amorphous InGaZnO4 (a-InGaZnO4), O atom (bonded to 1 Ga and 2 Zn; 3.84 Å from the defect) at an O vacancy holding two H (charge +2; as one H on metal and a hydroxyl; the missing O was bonded to 2 In and 1 Zn; nearest metals In at 2.0 Å, In at 2.3 Å, Zn at 2.7 Å, Ga at 3.4 Å and Ga at 3.6 Å) by r²SCAN (remark: not checked against measurements; a learned potential made the glass; the structure isn't a minimum in HSE06; without the cell's charged background, about 0.2 eV higher per unit of positive charge; with the core hole its sign may differ) -> initial-state contribution to the O 1s binding energy shift from the average over O atoms in the defect-free film 0.47 eV, defect-induced initial-state shift in the O 1s binding energy of the same atom 0.23 eV